First-principles data

H at an interstitial site in amorphous In-Ga-Zn oxide (In:Ga:Zn = 10:1:1 at. ratio), Δμ = 0 relative to ½H₂, EF = CBM, sample 4 with 177 atoms; r²SCAN (remark: a learned potential made the glass; the activation energy is too high, to judge by measurements); formation energy of the most stable site plus percolation barrier for migration, charge +1: -0.24 eV
H at an interstitial site in amorphous In-Hf oxide (In:Hf = 5:1 at. ratio), Δμ = 0 relative to ½H₂, EF = CBM, sample 6 with 155 atoms; HSE (remark: a learned potential made the glass; the activation energy is too high, to judge by measurements on In-Ga-Zn oxides); formation energy of the most stable site plus percolation barrier for migration, charge +1: 0.25 eV
interstitial H in a-InGaZnO₄ at a reduced density of 5.53 g/cm³, Δμ = 0 relative to ½H₂, EF = CBM, sample 5 with 168 atoms; HSE06 (relaxed in HSE06) (remark: a learned potential made the glass; the activation energy is too high, to judge by measurements); formation energy of the most stable site plus percolation barrier for migration, charge +1: 0.24 eV
interstitial H in amorphous In-Ga-Zn oxide (In:Ga:Zn = 2:1:1), 171-atom sample no. 5, Fermi level at the conduction band minimum, against ½H2; HSE06 (relaxed in HSE06) (remark: a learned potential made the glass; the activation energy is too high, to judge by measurements); formation energy of the most stable site plus percolation barrier for migration, charge +1: 0.18 eV
an O vacancy in amorphous In-Ga oxide (In:Ga = 3:1), 180-atom sample no. 6, Fermi level at the conduction band minimum, against ½O2; DD-PBE0 (remark: a learned potential made the glass; not checked against measurements; corrected for the glass's own relaxation); formation energy of the most stable site plus percolation barrier for migration, charge +2: 3.34 eV
H at an interstitial site in amorphous In-Ga oxide (In:Ga = 2:1 at. ratio), Δμ = 0 relative to ½H₂, EF = CBM, sample 4 with 180 atoms; HSE (remark: a learned potential made the glass; the activation energy is too high, to judge by measurements); formation energy of the most stable site plus percolation barrier for migration, charge +1: 0.06 eV
hydrogen interstitial (H_i) in amorphous SnO₂, Δμ = 0 relative to ½H₂, EF = CBM, sample 4 with 156 atoms; HSE (remark: a learned potential made the glass; the activation energy is too high, to judge by measurements on In-Ga-Zn oxides); formation energy of the most stable site plus percolation barrier for migration, charge +1: -0.79 eV
H at an interstitial site in amorphous In-Ga-Zn oxide (In:Ga:Zn = 5:1:3 at. ratio), Δμ = 0 relative to ½H₂, EF = CBM, sample 5 with 168 atoms; r²SCAN (remark: a learned potential made the glass; the activation energy is too high, to judge by measurements); formation energy of the most stable site plus percolation barrier for migration, charge +1: -0.21 eV
interstitial H in amorphous In-Hf-Zn oxide (In:Hf:Zn = 3:1:2), mean over samples, Fermi level at the conduction band minimum, against ½H2; HSE (remark: a learned potential made the glass; the activation energy is too high, to judge by measurements on In-Ga-Zn oxides); formation energy of the most stable site plus percolation barrier for migration, charge +1: 0.43 eV
interstitial H in amorphous Sn-Zn oxide (Sn:Zn = 1:1), 155-atom sample no. 4, Fermi level at the conduction band minimum, against ½H2; r²SCAN (remark: a learned potential made the glass; the activation energy is too high, to judge by measurements on In-Ga-Zn oxides); formation energy of the most stable site plus percolation barrier for migration, charge +1: -0.22 eV
H in an interstitial position in amorphous In-Ga-Sn-Zn oxide (In:Ga:Sn:Zn = 2:1:1:2), Δμ = 0 relative to ½H₂, EF = CBM, sample 3 with 145 atoms; r²SCAN (remark: a learned potential made the glass; the activation energy is too high, to judge by measurements on In-Ga-Zn oxides); formation energy of the most stable site plus percolation barrier for migration, charge +1: -0.09 eV